First-principles data

crystal; symmetry; system; functional; remark; result
pyrite-type GeN₂; -; uniaxial strain ε = -1% along [111]; DFT (r2SCAN); -; calculated smallest valence-to-conduction band gap at the same k-point 3.489 eV
ZrNbSe₂Te₂; P3m1, no. 156; -; BEEF-vdW; -; near-Fermi-level density of states (DOS, window half-width ≈ 0.2 eV) 0.598 states/eV per atom
YSO; Cm, no. 8; -; DFT (PBEsol); -; "Hill shear modulus 33.80 GPa; Young's modulus (Voigt–Reuss–Hill average) 89.73 GPa; polycrystalline Poisson's ratio ν (Hill average) 0.328; longitudinal acoustic velocity (polycrystalline average) 5.574 km s⁻¹; vt (polycrystal) 2.822 km s⁻¹"
SrRuAs; P4/nmm, no. 129; -; optB88-vdW+U; -; near-Fermi-level density of states (DOS, window half-width ≈ 0.2 eV) 0.689 states/eV per atom
tetragonal molybdenum monoboride; -; uniaxial strain ε = +2% along [001]; DFT (PBEsol); -; "near-Fermi-level density of states (DOS, window half-width ≈ 0.2 eV) 0.337 states/eV per atom; ΔE vs. the undeformed cell 5.861 meV per atom; uniaxial stress (tension positive) 9.085 GPa"
Na3Ba2SrAsSb2; Amm2; -; PET-OMat-S (machine-learned potential); -; V/N 33.4 A^3/atom
Cd₄SnO₅; I4/mmm, no. 139; -; DFT (r2SCAN); -; near-Fermi-level density of states (DOS, window half-width ≈ 0.2 eV) 0.070 states/eV per atom
Pb₃Zn₂Te₅; Cm, no. 8; -; DFT (r2SCAN); doubtful: it includes the strain energy of another functional's geometry; E_form -0.42 eV per atom